crystal	space group	system	functional	Cd–C distance to the 4 nearest C neighbors [Å]	Cd–C bond-stretching force constant (4 nearest C neighbours) [eV/Å²]
3C-SiC	F-43m	Cd on Si's site, charge -2	r2SCAN meta-GGA	2.16	8.7